Crystal; Space group; Case; Theory; Result
ordered AlP0.75As0.25; No. 160; at 4 GPa; r2SCAN; "lowest zone-center optical phonon frequency (negative if imaginary) 72.01 cm-1; isotropic average of the lattice thermal conductivity tensor at room temperature 58.98 W m⁻¹ K⁻¹; lattice contribution to the thermal conductivity normal to the c axis at room temperature 69.92 W m⁻¹ K⁻¹; mean phonon thermal conductivity κph at room temperature, excluding phonon-isotope scattering 58.98 W m⁻¹ K⁻¹"
MoGe; No. 198; -; HSE06; lowest zone-center optical phonon frequency (negative if imaginary) 94.14 cm-1
3R-YCuO2; -; +2% uniaxial strain along [11-20], other dimensions held; PBEsol; "lowest zone-center optical phonon frequency (negative if imaginary) 122.5 cm-1; average high-frequency dielectric constant 5.022; n_avg (long-wavelength limit, mean over directions) 2.241"
Cu2IrZn; P4/mmm; -; SevenNet-0 (machine-learned potential); lowest zone-center optical phonon frequency (negative if imaginary) 108.4 cm-1